Calculated properties

The neutral V_{Ge} defect (site 8 of 9) in monoclinic Ge₃Si (Cm) (cell size N_atoms = 36) was studied in DFT-PBE, where its mean radial shift ⟨Δr⟩ of the defect's first neighbours (negative if inward) equals -0.248 Å and its largest atomic shift in the host crystal equals 0.454 Å.